Simulation summary

With HSE06 hybrid DFT, we obtain for the (010) Ga$_3$In$_2$N$_3$As$_2$ surface (Cm, monoclinic) (5.4 Å film) an EA of 4.15 eV. With HSE06 hybrid DFT, we obtain for the (010) Ga$_2$Rh$_4$La$_3$ surface (C2/m, monoclinic) (8.4 Å film) a calculated band gap of 0.00 eV. Calculations on Li substituting for Al in AlB2 (P6/mmm) (1 in 24) with DFT (PBEsol) yield a density of states N(E) averaged over approximately E$_F$ ± 0.4 eV of 0.117 states/eV per atom. Calculations on the (100) surface of CsPb2F5 (I4/mmm) (11.8 Å film) with HSE06 hybrid DFT (remark: doubtful: the cell's symmetry or starting geometry may have kept it from a lower structure) yield an EA of 1.06 eV. Calculations on a neutral Sn-on-Rh antisite in RhPtPdSn (Pmmm) (32-atom cell) with HSE06 hybrid DFT yield a density of states N(E) averaged over approximately E$_F$ ± 0.4 eV of 0.428 states/eV per atom. Calculations on Pt$_3$S$_4$Te$_2$ (C2/m, monoclinic) with r²SCAN+rVV10 yield a calculated widest gap in the density of states around E$_F$ of 0.370 eV and a calculated occupied-unoccupied gap of 0.370 eV. Calculations on a neutral Ir-site vacancy (VIr) (next to 4 Co and 8 Ir) in CoIr$_3$ (Pmmm, orthorhombic) (32-atom cell, Ir-rich) with r2SCAN meta-GGA yield a defect formation energy of 2.04 eV. Calculations on the (110) PtY$_5$Te$_4$ surface (I4/mmm, tetragonal) (11.9 Å film) with r²SCAN+D3(BJ) yield a work function Φ of 3.10 eV. Calculations on a neutral W vacancy (6-fold site) in Ta2WAlC2 (P3m1) (48-atom cell) with r²SCAN+SOC yield a density of states N(E) averaged over approximately E$_F$ ± 0.4 eV of 0.262 states/eV per atom. Calculations on a neutral Sc antisite on the Hf site (ScHf) in Hf$_2$ScB$_6$ (P-31m, trigonal) (27-atom cell, from the pure elements) with DFT (PBEsol) yield a defect formation energy of 0.74 eV. Calculations on the (11-20) Hf$_4$C$_3$ surface (R-3m, rhombohedral) (6.5 Å film) with HSE06 hybrid DFT (remark: doubtful: it includes the strain energy of another functional's geometry) yield an E$_{surf}$ of 3.12 J m⁻². Calculations on the (110) GaCoRhNb surface (F-43m, cubic) (8.6 Å film) with r2SCAN meta-GGA yield a magnetic moment of 0.27 μB/atom. With r2SCAN meta-GGA, we obtain for In$_2$Cu$_2$SiGeSe$_8$ (C2, monoclinic) a cell volume per atom of 25.5 Å³ per atom. Calculations on a neutral Rh antisite on the Mn site (RhMn) in RhMnAs (P6$_3$mc, hexagonal) (36-atom cell) with r2SCAN meta-GGA yield a density of states N(E) averaged over approximately E$_F$ ± 0.4 eV of 0.402 states/eV per atom, a degree of spin polarisation around E$_F$ of 10.62 %, a total magnetization of the cell of 40.87 Bohr magnetons and a maximum local spin moment of 4.011 Bohr magnetons. Calculations on substitutional Fe on the vanadium site (Fe$_{\mathrm{V}}$) in B2 RuV (Pm-3m, cubic) (1 in 16) with DFT (PBEsol) yield a substitutional energy of 0.17 eV. Calculations on Sn$_4$Fe$_3$ (C2/m, monoclinic) with SCAN+rVV10 yield a density of states N(E) averaged over approximately E$_F$ ± 0.4 eV of 0.474 states/eV per atom and a maximum local spin moment of 2.479 Bohr magnetons. Calculations on a neutral Ar interstitial defect (Ar$_{\mathrm{i}}$) in In$_7$MgSr$_2$ (P-4m2, tetragonal) (30-atom cell) with r2SCAN meta-GGA yield a density of states N(E) averaged over approximately E$_F$ ± 0.4 eV of 0.253 states/eV per atom. With HSE06 hybrid DFT, we obtain for a neutral Ti antisite on the Bi site (TiBi) in Bi$_2$CuTi$_4$ (C2/c, monoclinic) (28-atom cell) a density of states N(E) averaged over approximately E$_F$ ± 0.4 eV of 0.789 states/eV per atom. With HSE06 hybrid DFT, we obtain for the (100) surface of Fr2Na3Br5 (C2/m) (13.2 Å film) an average distance from each atom to its closest neighbor of 3.011 Å, a film thickness (nucleus to nucleus) of 11.29 Å and a shortest interatomic distance of 2.737 Å. With DFT (PBEsol), we obtain for the (100) GaSn$_2$CuO$_4$ surface (C2/m, monoclinic) (5.6 Å film) an E$_{surf}$ of 0.36 J m⁻². With optPBE-vdW, we obtain for Au$_3$Lu (Pmmn, orthorhombic) a cell volume per atom of 19.8 Å³ per atom. Calculations on the (11-20) surface of LaLuO3 (P3m1) (3.7 Å film) with MACE-MPA-0+D3(BJ) (machine-learned potential) yield an E$_{surf}$ of 1.31 J m⁻². Calculations on the (010) surface of InAl4PAs4 (Cm) (6.1 Å film) with r2SCAN meta-GGA yield an E$_{surf}$ of 0.87 J m⁻². Calculations on a neutral Zr-site vacancy (VZr) (8-fold site) in Pb$_3$Zr$_5$As (P6$_3$/mcm, hexagonal) (36-atom cell) with r2SCAN meta-GGA yield an average outward relaxation of the first-neighbor shell around the defect of -0.075 Å and a maximum atomic displacement in the host lattice of 0.082 Å. Calculations on BaSbAsP (C2) with DFT (PBEsol) yield a density of states N(E) averaged over approximately E$_F$ ± 0.4 eV of 0.166 states/eV per atom and a BaSbAs$_2$–BaSbP$_2$ mixing energy (C2/m endmembers as reference) of 9.822 meV per atom. Calculations on the (010) Cd$_3$MgS$_3$Se surface (Cm, monoclinic) (4.1 Å film) with PET-OMAD-S (machine-learned potential) yield an E$_{surf}$ of 0.38 J m⁻². With r²SCAN+D3(BJ), we obtain for the neutral C self-interstitial (C$_{\mathrm{i}}$) in Zr$_6$CO (R32, rhombohedral) (32-atom cell, from the pure elements) a defect formation energy of -1.75 eV. With rev-vdW-DF2, we obtain for Te substituting for Sb in GaAlSb2 (C222) (6.25% Te) a density of states N(E) averaged over approximately E$_F$ ± 0.4 eV of 0.393 states/eV per atom. With r2SCAN meta-GGA, we obtain for a neutral La-site vacancy (VLa) in Au$_4$LaSb (F-43m, cubic) (24-atom cell) an average outward relaxation of the first-neighbor shell around the defect of -0.113 Å and a maximum atomic displacement in the host lattice of 0.369 Å. With HSE12s, we obtain for the (11-20) ZrHf$_2$N$_2$ surface (R3m, rhombohedral) (6.4 Å film) (remark: doubtful: it includes the strain energy of another functional's geometry) an E$_{surf}$ of 2.39 J m⁻². With DFT (PBEsol), we obtain for a neutral O-site vacancy (VO) in AlZrSr$_2$O$_6$ (Fm-3m, cubic) (30-atom cell, from the pure elements) a defect formation energy of 0.39 eV. With r²SCAN+D3(BJ)-ATM, we obtain for substitutional Sb on the Si site (SbSi) in Rh$_6$SrGe$_3$Si (P-6m2, hexagonal) (1 in 6) a density of states N(E) averaged over approximately E$_F$ ± 0.4 eV of 0.381 states/eV per atom.